Q: What does GGA-PBEsol give for InBiO4 (space group P2/c)?
A: The lowest zone-centre optic mode frequency (negative when imaginary) is 99.16 1/cm.

Q: What does PET-OMAD-S (machine-learned potential) give for Ta3Nb4 (space group I4/mmm) (-0.8% biaxial strain in the (001) plane)?
A: The lowest zone-centre optic mode frequency (negative when imaginary) is 38.31 1/cm.

Q: What does PET-OMat-S (machine-learned potential) give for WTiCN (space group R3m) (at 7.5 GPa)?
A: The lowest zone-centre optic mode frequency (negative when imaginary) is 167.8 1/cm.

Q: What does PET-OMAD-S (machine-learned potential) give for omega-phase Nb?
A: The lowest zone-centre optic mode frequency (negative when imaginary) is -181.8 1/cm.